formula, symmetry, system, method, remark, theoretical energy band gap [eV], experiment
intermetallic Mg3RhCu2, -, "(110) film, thickness ≈ 9 Å, Zn substituted for the outermost Mg", hybrid DFT (HSE06), -, 0.00, -
tetragonal AgSrBaSbO6, I-4, -, DFT (r2SCAN), -, 1.07, -
(101) tetragonal intermetallic Hf2IrCo2 surface, P4/mbm, d_slab = 9.1 Å, DFT (PBEsol), -, 0.00, -
cubic intermetallic ZrTiFe4Zn40, F-43m, -, SCAN, -, 0.00, -
monoclinic ZnCd4S3Se2, Cm, -, sX-LDA, -, 1.50, -
(110) tetragonal intermetallic SrLa4Ag5 surface, P4/mmm, d_slab = 10.7 Å, hybrid DFT (HSE06), -, 0.00, -
(11-20) trigonal ZrTaCSn surface, P-3m1, d_slab = 8.2 Å, hybrid DFT (HSE06), -, 0.00, -
monoclinic lanthanum nickel silicide La3Ni4Si2, C2/m, -, HSE12, -, 0.00, -
(001) tetragonal intermetallic Cr2Rh3 surface, I4/mmm, d_slab = 9.1 Å, HISS, -, 0.00, -
(001) orthorhombic intermetallic Ti3TaMo8 surface, Immm, d_slab = 4.8 Å, hybrid DFT (HSE06), -, 0.00, -
(100) monoclinic hafnium titanium molybdenum nitride HfTi4MoN6 surface, C2/m, d_slab = 4.5 Å, hybrid DFT (HSE06), -, 0.00, -
(010) monoclinic zirconium titanium ruthenium nitride Zr2Ti3RuN6 surface, C2/m, d_slab = 4.6 Å, DFT (r2SCAN), -, 0.00, -
Hf2As, P-62m, -, hybrid DFT (HSE06), -, 0.00, -
PbFCl-type BaFI, -, -, DFT (PBEsol), -, 3.76, -
monoclinic tungsten molybdenum vanadium selenide WMoVSe6, Cm, "sheet, number of layers: 1", BEEF-vdW, -, 0.15, -
(110) cubic cesium potassium iridium fluoride Cs2KIrF6 surface, Fm-3m, d_slab = 6.4 Å, optPBE-vdW, -, 1.28, -
Mg3RuPd2Sn3, P-62m, -, HISS, -, 0.00, -
(10-10) hexagonal intermetallic YIrBi surface, P-62m, d_slab = 13.1 Å, DFT (r2SCAN), -, 0.00, -
monoclinic Zn4Hg2Cd2Se5S3, Pm, -, DFT (r2SCAN), -, 0.58, -
(010) double perovskite NbLa2LiO6 surface, -, d_slab = 5.8 Å, hybrid DFT (HSE06), -, 4.68, -
orthorhombic dicobalt nitride, Pnnm, -, PBEsol+DMFT, -, 0.00, -
tetragonal hafnium titanate, I41md, -, DFT (PBEsol), -, 2.38, "HfTiO4 (orthorhombic, Pbcn): optical gap 3.42 eV (nanostructure, nanocrystalline sputtered film, allowed indirect transition, optical transmission)"
Y2CrMoCSi2, Cm, "(010) surface, 3.7 Å film", hybrid DFT (HSE06), doubtful, 0.23, -
La2Zr3Zn2, -, "(11-20) film, about 8 Å thick (on the ordered crystal's own axes)", DFT (r2SCAN), -, 0.00, -